{"formula": "intermetallic CaScAu4Al2", "sg": "R-3m", "case": "Si-for-Al substitution, on 1 of 8 sublattice sites", "xc": "HSE06", "DOS near EF (about ±0.4 eV) [states/eV per atom]": 0.326}
{"formula": "Sr2Ag4SbAs3", "sg": "P-4m2", "xc": "r2SCAN+SOC", "DOS near EF (about ±0.4 eV) [states/eV per atom]": 0.233}
{"formula": "Y4TeSe2", "sg": "R-3m", "case": "neutral missing Se atom, calculated in a cell of 28 atoms", "xc": "r2SCAN+SOC", "DOS near EF (about ±0.4 eV) [states/eV per atom]": 0.646}
{"formula": "niobium ruthenium boride Nb2Ru6B", "sg": "Fm-3m", "case": "W-for-Nb substitution, on 1 of 8 sublattice sites", "xc": "HISS", "remark": "doubtful: the average over energy may be far from the value at the Fermi level itself, and can even change the other way", "DOS near EF (about ±0.4 eV) [states/eV per atom]": 0.276}
{"formula": "Al2PAs", "sg": "C2/m", "case": "Ge substituting for P, 1 in 12", "xc": "LDA", "DOS near EF (about ±0.4 eV) [states/eV per atom]": 0.251}
{"formula": "lanthanum yttrium arsenide LaY3As4", "sg": "Cmmm", "case": "neutral missing As atom (next to 2 La and 4 Y), calculated in a cell of 48 atoms", "xc": "LDA", "DOS near EF (about ±0.4 eV) [states/eV per atom]": 0.200}
{"formula": "antiperovskite La3PbC", "case": "neutral missing Pb atom, calculated in a cell of 40 atoms", "xc": "r2SCAN", "DOS near EF (about ±0.4 eV) [states/eV per atom]": 0.642}
{"formula": "intermetallic TiWAl6", "sg": "C2/m", "case": "neutral N interstitial defect, calculated in a cell of 24 atoms", "xc": "LDA", "DOS near EF (about ±0.4 eV) [states/eV per atom]": 0.359}
{"formula": "Mg3Y3CuZnGa", "sg": "P3", "case": "neutral native Ga interstitial, calculated in a cell of 27 atoms", "xc": "PBEsol", "DOS near EF (about ±0.4 eV) [states/eV per atom]": 0.615}
{"formula": "Y2ZnAl", "sg": "Fm-3m", "case": "neutral Y vacancy, 32-atom cell", "xc": "r2SCAN+SOC", "DOS near EF (about ±0.4 eV) [states/eV per atom]": 0.618}
{"formula": "intermetallic TiAu4", "sg": "C2/m", "case": "In-for-Au substitution, on 1 of 24 sublattice sites", "xc": "WC", "remark": "doubtful: the average over energy may be far from the value at the Fermi level itself, and can even change the other way", "DOS near EF (about ±0.4 eV) [states/eV per atom]": 0.789}
{"formula": "ScAsTe", "sg": "P4/nmm", "xc": "HSE06", "DOS near EF (about ±0.4 eV) [states/eV per atom]": 0.255}